surface step CH3CH2C(O)CHCHCHCH* + O* → CH3CH2C(O)CHCHCCH* + OH* on the (110) face of molybdenum
functional: rev-vdW-DF2
remark: not checked against measurements
reaction energy (each species adsorbed separately): 0.45 eV